DFT results

ωB97X-D3(BJ) gives the reactant complex of the gas-phase ligand exchange SiH3N(CH3)2 + Al(CH3)3 → SiH2(CH3)(N(CH3)2) + AlH(CH3)2 (S = 0) a d(Al–H) for the bond formed by the reaction of 3.24 Å and an Al-H MBO (bond formed on reaction) of 0.00.

DD-PBE0 predicts that diffusion of the Ge interstitial or interstitialcy along the Σ5 (310)[001] symmetric tilt grain boundary in diamond-cubic Si (charge state q = 0) (remark: not checked against measurements; its electronic state is unsure) has a ΔE<sub>m</sub> ([001]) of 0.88 eV, a migration barrier along the easiest direction, referenced to bulk of 0.21 eV and a migration barrier in the easiest direction minus the bulk's, plus the segregation energy of -1.13 eV.

r2SCAN+rVV10 gives the band of the C-H stretch of CH3 bonded to N (the lower in wavenumber of 2 such; one mode per cell) at the reacting site after the step N-H* + Hf(NEtMe)4 → N-Hf(NEtMe)3* + HNEtMe on (101) surface of α-cristobalite SiO<sub>2</sub> with 4.9 NH<sub>2</sub> groups per nm² (A<sub>cell</sub> = 1.6 nm²) (remark: not checked against measurements; one of several forms of this termination; the product may have lower forms) an IR band intensity per simulation cell (electric field along the surface normal) of 46 km/mol.

transition-state theory on rev-vdW-DF2//r2SCAN+rVV10 gives the etch step *HfF5 + *O + HF(g) + H2O(g) → *HfF5-F + *O-H + H2O(g) (HF splitting its H-F bond over HfF5 and O, with H2O as the proton's relay) on amorphous HfO<sub>2</sub> (6.7 F nm⁻²) (at a site where one Hf atom starts bonded to F at 1.89, F at 2.06, F at 2.09, F at 2.15, F at 2.16, O at 1.96 Å, 1.19 nm² cell) (remark: not checked against measurements; a barrierless path may exist; a higher saddle may lie on the way; a lower path may exist; one patch of a glass that a learned potential made; one site of one small amorphous model; the products lie above the transition state; the saddle may be that of another motion; the surface is metastable, as it has a lower form) a log10 of the rate coefficient in s⁻¹ for crossing the activation barrier from the adsorbed state, 25 °C of -0.2, a log10 of the rate coefficient in s⁻¹ for crossing the activation barrier from the adsorbed state, 250 °C of 5.7 and a log10 of the rate coefficient in s⁻¹ for crossing the activation barrier from the adsorbed state, 600 °C of 8.9.

r2SCAN gives Sc substituting for Al at the (110) antiphase boundary in AlAs (F-43m, cubic) (after a lateral shift from the ideal structure, charge state 0) a shortest interatomic distance from Sc at the site adjacent to the fault plane (closest site) of 2.586 Å, a Sc nearest-neighbour distance far from the fault plane of 2.593 Å and a V<sub>rel</sub> (far from the fault) of 10.7 Å3.

B2GP-PLYP-D3(BJ)//ωB97X-D3(BJ) predicts that the gas-phase ion-pair formation e⁻ + PH2(NCO) → PH(NCO)⁺ + H⁻ + e⁻ (remark: not checked against measurements) has a thermochemical reaction threshold ΔE(0 K) of 11.17 eV.

rev-vdW-DF2 gives [AlBr(N(CH<sub>3</sub>)<sub>2</sub>)3] adsorbed on Al<sub>3</sub>Ti(110) terminated by a layer of Al atoms a sum of net atomic Bader charges over the adsorbate of -1.13 e, a ΔΦ upon adsorption (1 adsorbate per 1.87 nm²) of -0.29 eV and a highest-frequency harmonic mode of the adsorbate of 3069 cm⁻¹.

RPBE predicts that chromium at the aluminum position (Cr<sub>Al</sub>) in B2 RuAl (remark: not checked against measurements) has a defect relaxation volume of -1.6 Å3, a dE_f/dε for biaxial strain in the (001) plane, tension positive of 20 meV/% and a strain coefficient of the formation energy for uniaxial stress along [100], tension positive of 7 meV/%.